Simulation summary

| Crystal | Symmetry | Theory | Computed bandgap [eV] |
|---|---|---|---|
| Ge1 Mg3 N3 | R-3 | HSE06 | 3.10 |